DFT results

crystal, system, functional, result
wurtzite ZnO alloyed with Mg at 16.7% of the cation sites, "(0001) layer biaxially strained by 0%, one Zn₄₀Mg₈O₄₈ quasirandom cell, no configurational averaging", r2SCAN+rVV10, average QTAIM atomic charge of Zn 1.28 e; average QTAIM atomic charge of Mg 1.74 e; average QTAIM atomic charge of O -1.36 e
sphalerite-structure ZnO:Be (50 at.% of cations), "fully relaxed Zn₂₄Be₂₄O₄₈ supercell, one special quasi-random structure", r2SCAN+rVV10, average QTAIM atomic charge of Zn 1.27 e; average QTAIM atomic charge of Be 1.76 e; average QTAIM atomic charge of O -1.52 e
wurtzite-type ZnO with sodium substituted on 4.17% and scandium on 4.17% of the cation sites, "fully relaxed Zn₄₄Na₂Sc₂O₄₈ supercell, one special quasi-random structure", r2SCAN+rVV10, average QTAIM atomic charge of Zn 1.29 e; average QTAIM atomic charge of Na 0.85 e; average QTAIM atomic charge of Sc 2.02 e; average QTAIM atomic charge of O -1.30 e
wurtzite ZnO alloyed with Mg at 41.7% of the cation sites, "fully relaxed Zn₂₈Mg₂₀O₄₈ supercell, one special quasi-random structure", r2SCAN+rVV10, average QTAIM atomic charge of Zn 1.27 e; average QTAIM atomic charge of Mg 1.73 e; average QTAIM atomic charge of O -1.47 e